r2SCAN+U predicts that YCu₃InTc₃O₁₂ (space group R-3, rhombohedral) has an E(lowest collinear) − E(noncollinear) of 3.7 meV per magnetic atom, an energy gain of noncollinear order at fixed geometry of 2.3 meV per magnetic atom, an E(lowest coplanar or collinear) − E(noncoplanar) of 0.0 meV per magnetic atom, a stabilisation energy of the lowest-energy order found (collinear or non-collinear) with respect to the candidate's own magnetic order of 3.7 meV per magnetic atom, an angle between the nearest non-collinear spins of 139 deg and a net magnetization per magnetic atom after relaxation of the spin directions of 0.62 Bohr magnetons. r2SCAN+U predicts that Fe₃ScO₆ (iron scandium oxide) (space group Ia-3, cubic) has an E(lowest collinear) − E(noncollinear) of 9.9 meV per magnetic atom, an energy gain of noncollinear order at fixed geometry of 12.2 meV per magnetic atom, an E(lowest coplanar or collinear) − E(noncoplanar) of 2.8 meV per magnetic atom, a stabilisation energy of the lowest-energy order found (collinear or non-collinear) with respect to the candidate's own magnetic order of 10.8 meV per magnetic atom, an angle between the nearest non-collinear spins of 120 deg and a net magnetization per magnetic atom after relaxation of the spin directions of 0.00 Bohr magnetons. r2SCAN+rVV10 gives Cr₆SbSe₅ (space group P-62m, hexagonal) an E(lowest collinear) − E(noncollinear) of 0.0 meV per magnetic atom, an energy gain of noncollinear order at fixed geometry of 0.0 meV per magnetic atom, an E(lowest coplanar or collinear) − E(noncoplanar) of 0.0 meV per magnetic atom, a stabilisation energy of the lowest-energy order found (collinear or non-collinear) with respect to the candidate's own magnetic order of 0.0 meV per magnetic atom, a net magnetization per magnetic atom after relaxation of the spin directions of 3.83 Bohr magnetons and a μ₀M (noncollinearity allowed) of 1.15 T. LDA gives LaMn2Si2 (space group I4/mmm) an E(lowest collinear) − E(noncollinear) of 38.6 meV per magnetic atom, an energy gain of noncollinear order at fixed geometry of 38.6 meV per magnetic atom, an E(lowest coplanar or collinear) − E(noncoplanar) of 0.0 meV per magnetic atom, a stabilisation energy of the lowest-energy order found (collinear or non-collinear) with respect to the candidate's own magnetic order of 38.6 meV per magnetic atom, an angle between the nearest non-collinear spins of 111 deg and a net magnetization per magnetic atom after relaxation of the spin directions of 1.56 Bohr magnetons. r2SCAN+U gives Fe₃GaVO₈ (iron gallium vanadium oxide) (space group Cm, monoclinic) an E(lowest collinear) − E(noncollinear) of 1.4 meV per magnetic atom, an energy gain of noncollinear order at fixed geometry of 0.9 meV per magnetic atom, an E(lowest coplanar or collinear) − E(noncoplanar) of 0.0 meV per magnetic atom, a stabilisation energy of the lowest-energy order found (collinear or non-collinear) with respect to the candidate's own magnetic order of 1.4 meV per magnetic atom, an angle between the nearest non-collinear spins of 8 deg and a net magnetization per magnetic atom after relaxation of the spin directions of 1.73 Bohr magnetons. r2SCAN predicts that Mn₂Pd intermetallic (space group Cmmm, orthorhombic) has an E(lowest collinear) − E(noncollinear) of 0.0 meV per magnetic atom, an energy gain of noncollinear order at fixed geometry of 0.0 meV per magnetic atom, an E(lowest coplanar or collinear) − E(noncoplanar) of 0.0 meV per magnetic atom, a stabilisation energy of the lowest-energy order found (collinear or non-collinear) with respect to the candidate's own magnetic order of 0.0 meV per magnetic atom, a net magnetization per magnetic atom after relaxation of the spin directions of 0.00 Bohr magnetons and a μ₀M (noncollinearity allowed) of 0.00 T. r2SCAN+U gives CaMn2Fe14O24 (space group C2/m) an E(lowest collinear) − E(noncollinear) of 0.0 meV per magnetic atom, an energy gain of noncollinear order at fixed geometry of 0.0 meV per magnetic atom, an E(lowest coplanar or collinear) − E(noncoplanar) of 0.0 meV per magnetic atom, a stabilisation energy of the lowest-energy order found (collinear or non-collinear) with respect to the candidate's own magnetic order of 0.0 meV per magnetic atom, a net magnetization per magnetic atom after relaxation of the spin directions of 2.50 Bohr magnetons and a μ₀M (noncollinearity allowed) of 1.00 T. r2SCAN+rVV10 gives CuFe₂SnC₂O₄F₁₂ (space group C2/c, monoclinic) an E(lowest collinear) − E(noncollinear) of 7.9 meV per magnetic atom, an energy gain of noncollinear order at fixed geometry of 7.1 meV per magnetic atom, an E(lowest coplanar or collinear) − E(noncoplanar) of 0.0 meV per magnetic atom, a stabilisation energy of the lowest-energy order found (collinear or non-collinear) with respect to the candidate's own magnetic order of 7.9 meV per magnetic atom, an angle between the nearest non-collinear spins of 122 deg and a net magnetization per magnetic atom after relaxation of the spin directions of 1.22 Bohr magnetons. r2SCAN gives Ba₂Sr₂MnFeTaWO₁₂ (space group Cc, monoclinic) an E(lowest collinear) − E(noncollinear) of 0.0 meV per magnetic atom, an energy gain of noncollinear order at fixed geometry of 0.0 meV per magnetic atom, an E(lowest coplanar or collinear) − E(noncoplanar) of 0.0 meV per magnetic atom, a stabilisation energy of the lowest-energy order found (collinear or non-collinear) with respect to the candidate's own magnetic order of 0.0 meV per magnetic atom, a net magnetization per magnetic atom after relaxation of the spin directions of 0.00 Bohr magnetons and a μ₀M (noncollinearity allowed) of 0.00 T. r2SCAN predicts that MgMn2Zn (space group Fm-3m) has an E(lowest collinear) − E(noncollinear) of 27.1 meV per magnetic atom, an energy gain of noncollinear order at fixed geometry of 23.1 meV per magnetic atom, an E(lowest coplanar or collinear) − E(noncoplanar) of 0.0 meV per magnetic atom, a stabilisation energy of the lowest-energy order found (collinear or non-collinear) with respect to the candidate's own magnetic order of 27.1 meV per magnetic atom, an angle between the nearest non-collinear spins of 119 deg and a net magnetization per magnetic atom after relaxation of the spin directions of 1.96 Bohr magnetons. r2SCAN predicts that Tb₁₃Cr₃Ge₂Te₁₂ (space group P4mm, tetragonal) has an E(lowest collinear) − E(noncollinear) of 0.0 meV per magnetic atom, an energy gain of noncollinear order at fixed geometry of 0.0 meV per magnetic atom, an E(lowest coplanar or collinear) − E(noncoplanar) of 0.0 meV per magnetic atom and a stabilisation energy of the lowest-energy order found (collinear or non-collinear) with respect to the candidate's own magnetic order of 0.0 meV per magnetic atom. r2SCAN+U+rVV10 predicts that Fe₉(OH)₂₇·5H₂O (space group P1, triclinic) has an E(lowest collinear) − E(noncollinear) of 8.7 meV per magnetic atom, an energy gain of noncollinear order at fixed geometry of 8.1 meV per magnetic atom, an E(lowest coplanar or collinear) − E(noncoplanar) of 0.0 meV per magnetic atom, a stabilisation energy of the lowest-energy order found (collinear or non-collinear) with respect to the candidate's own magnetic order of 8.7 meV per magnetic atom, an angle between the nearest non-collinear spins of 121 deg and a net magnetization per magnetic atom after relaxation of the spin directions of 0.00 Bohr magnetons.